Simulation summary

Sc-Pb compound Sc2Pb, (10-10)-oriented slab, ~9 Å thick by WC -> electron work function 3.63 eV
Ti, (10-10)-oriented slab, about 11 Å thick, with aluminum in place of the outermost titanium by WC -> electronic DOS in a window of about ±0.2 eV centered on the Fermi energy 1.128 states/eV per atom
W (Im-3m), Zn substituting for W, 1 in 32 by GGA-PBEsol -> electronic DOS in a window of about ±0.4 eV centered on the Fermi energy 0.445 states/eV per atom
Pr2O3 (P-3m1), (0001) surface, 5.9 Å film by SevenNet-l3i5 (machine-learned potential) -> specific surface energy 0.75 J/m2
Zn2TiO4 (P4322), Zr substituting for Ti, 1 in 4 by GGA-PBEsol -> energy of substitution -0.52 eV
(0 1 0)-oriented ordered Hf0.5Ti0.5O2 surface (P21212), 10.1 Å slab by r2SCAN meta-GGA (remark: doubtful: it includes the strain energy of another functional's geometry) -> specific surface energy 1.42 J/m2
SnWO5 (tin tungsten oxide) (Pmc21) by r2SCAN meta-GGA -> theoretical maximum gap around the Fermi energy 0.854 eV, theoretical E_gap (HOMO-LUMO) 0.854 eV
Ca6BiSiN2 (Fm-3m), neutral vacancy on the calcium sublattice, supercell size: 40 atoms by GGA-PBEsol -> electronic DOS in a window of about ±0.4 eV centered on the Fermi energy 0.603 states/eV per atom